Simulation summary

Ca2CdTe2S in Immm
functional: DFT (r2SCAN)
volume: 28.4 Å³/atom

ZrSSe in P3m1
functional: MS2
remark: doubtful: it includes the strain energy of another functional's geometry
energy of formation: -1.58 eV/atom